Q: What does optB88-vdW give for the (100) surface of ZrIrP in Pnma (13.0 Å film) (remark: doubtful: it includes the strain energy of another functional's geometry)?
A: The surface energy per unit area is 2.8 J/m^2.

Task: estimate the MACE-MPA-0 (machine-learned potential) result for Mn2Rh3Sb (11-20) in No. 164 (8.7 Å thick film).
Answer: surface energy per unit area 1.4 J/m^2